ZrNbGa (P6₃/mmc) / r²SCAN / formation energy: -0.45 eV/atom